{"compound": "the reaction CCCHCHO* → CHCHCC* + O* on Rh(100)", "method": "RPBE//rev-vdW-DF2", "activation barrier relative to the adsorbed reactant [eV]": 1.30}